First-principles data

optB88-vdW predicts that HfO₃ (Cmcm) (-1% biaxial strain in the (010) plane) has an orientationally averaged effective hole mass (harmonic average) of 3.422 m0. PBEsol gives Ta₈Co₃NiAl₁₂ (R3̄m) a volume of 14 Å³/atom. r2SCAN gives AuAg8 (I4/mmm) (+1% biaxial strain in the (001) plane) a volume of 17 Å³/atom. HSE06 gives Hf3Zr2WN6 (P3m1) a ΔE_f of -1.4 eV per atom. r2SCAN predicts that Ba3Pd2Zn2 (Immm) has a volume of 30 Å³/atom. HSE06 gives B-Ta₂O₅ (-3% uniaxial strain along [100]) a longest Ta bond length in the first coordination shell of 2.185 Å and a mean strain normal to the load axis of 0.835 %. PBEsol predicts that Ti₄RuFe₃ (I4/mmm) has a volume of 13 Å³/atom. PBEsol gives K₃RbCdP₂ (R3m) an orientationally averaged effective hole mass (harmonic average) of 2.113 m0.